Simulation summary

Task: estimate the HISS result for an O vacancy with added SH near the interface of amorphous SiO2 on amorphous InGaZnO4 (1.3 Å from interface 1 on the amorphous InGaZnO4 side) (remark: one site in one model; a lower structure may be missing; the passivant doesn't stay bonded at the defect; includes a wider rearrangement of the stack; an unsure charge correction; not checked against measurements).
Answer: binding energy of SH relative to the isolated radical (Fermi energy at the a-InGaZnO4 valence-band maximum, positive if favourable) 9.98 eV and E_bind relative to a free SH radical (EF = EV + Eg/2 in amorphous InGaZnO4, positive if exothermic) 3.83 eV